Computed values

Q: What does HSEsol give for a free-standing 2D crystal of GeI₂ in P6₃mc (1 layer thick)?
A: The ionization potential (IP) is 6.33 eV.

Q: What does HSE06 hybrid DFT give for a (110)-oriented film of Zr₈Sn (slab thickness ca. 14 Å, Miller indices {100} in the underlying cubic lattice, Hf substitution at the outermost Zr positions)?
A: The density of states within about 0.2 eV of the Fermi energy is 1.260 states/eV per atom.

Q: What does GGA-PBEsol give for Ga₆Se₃S₂ in C2/m?
A: The V/N is 19.3 Å³ per atom.

Q: What does BLYP give for Zr₁₂PdIn₃ in P4/mmm?
A: The density of states within about 0.4 eV of the Fermi energy is 1.078 states/eV per atom.

Q: What does MACE-MPA-0 (machine-learned potential) give for Cd2Hg2ZnSe2S3 in Cm?
A: The bulk modulus B_0 is 47 GPa.

Task: estimate the HSEsol result for a neutral Sn interstitial in CaIrSn3 in I4mm (25-atom cell).
Answer: density of states within about 0.4 eV of the Fermi energy 0.298 states/eV per atom

Task: estimate the r2SCAN+SOC result for a neutral P vacancy (6-fold site) in La2Ni4P3 in I-4m2 (36-atom cell).
Answer: density of states within about 0.4 eV of the Fermi energy 0.465 states/eV per atom

Task: estimate the GGA-PBEsol result for a (110)-oriented film of TaAuAg (≈8-Å-thick layer).
Answer: vacuum work function 4.57 eV

Task: estimate the r2SCAN+rVV10 result for the (110) surface of MgC₂ in P4₂/mnm (film 8.3 angstroms in thickness).
Answer: electron affinity (EA) 3.58 eV

Task: estimate the HSE06 hybrid DFT result for HfSc5Ru4Ni2 in I4/mmm.
Answer: density of states within about 0.4 eV of the Fermi energy 0.313 states/eV per atom and mixing energy relative to Sc₃Ru₂Ni and Hf₃Ru₂Ni in the P4/mmm structure -52.28 meV per atom

Task: estimate the GGA-PBEsol result for a neutral Al vacancy (4-fold site) in Mg2InAl3O8 in C2/m (28-atom cell).
Answer: calculated maximum gap around the Fermi energy 2.483 eV and calculated energy gap between occupied and unoccupied states 0.000 eV

Q: What does WC give for the (100) surface of MoAl in P4/nmm (film 6.4 angstroms in thickness) (remark: doubtful: it includes the strain energy of another functional's geometry)?
A: The specific surface energy is 2.81 J/m².